crystal	symmetry	case	method	remark	result
sodium manganese trichloride (NaMnCl3)	R-3	neutral Mn-site vacancy (V_Mn), supercell of 30 atoms	r2SCAN	-	average nearest-neighbor outward relaxation at the defect site 0.119 Å; maximum atomic displacement in the host lattice 0.327 Å
Mg4IrRh3	R-3m	Cd-on-Mg substitution (Cd_Mg) (next to 3 Ir and 5 Rh), substituted fraction x = 1/16	r2SCAN	-	unit-cell edge length a 4.383 Å; c-axis lattice parameter 21.46 Å; ⟨d⟩ from the doped site to its 8 NNs 2.714 Å; change in cell volume per atom 0.812 %
Cd3HgSe2Te2	Amm2	neutral interstitial O atom (O_i), supercell of 32 atoms	r2SCAN	-	maximum atomic displacement in the host lattice 0.881 Å
SrB2C2	I4/mcm	Ge-on-B substitution (Ge_B), substituted fraction x = 1/16	optB86b-vdW	-	calculated largest eigenvalue gap in the neighborhood of the Fermi level 0.359 eV; calculated occupied-unoccupied gap 0.000 eV
CoAu2CuSn4	P3m1	neutral Cu-on-Au antisite (next to 1 Au, 1 Cu and 6 Sn), 32-atom cell	LDA	-	DOS near EF (about ±0.4 eV) 0.509 states/eV per atom
Sc2Pd5Al	Pbam	neutral interstitial N atom (N_i), supercell of 32 atoms	HSE06	-	DOS near EF (about ±0.4 eV) 0.299 states/eV per atom
InGa3Te2Se2	Cm	2D sheet, 1L	MS0	doubtful: it includes the strain energy of another functional's geometry	formation energy -0.39 eV per atom
Mg3Ge2	P4/mbm	-	TM	-	calculated bandgap 0.00 eV
NaLiPo	P4/nmm	Sb-on-Po substitution (Sb_Po), substituted fraction x = 1/8	mBJ	-	calculated largest eigenvalue gap in the neighborhood of the Fermi level 1.980 eV; calculated occupied-unoccupied gap 0.000 eV
K2TeBr4I2	I4/m	Se-on-Te substitution (Se_Te), substituted fraction x = 1/4	RS-DDH	-	calculated largest eigenvalue gap in the neighborhood of the Fermi level 2.804 eV; calculated occupied-unoccupied gap 2.804 eV
MgHgCd2S4	Cm	-	PBE0	-	calculated bandgap 2.45 eV
Ba4RhP	P-1	-	LDA	-	DOS near EF (about ±0.4 eV) 0.593 states/eV per atom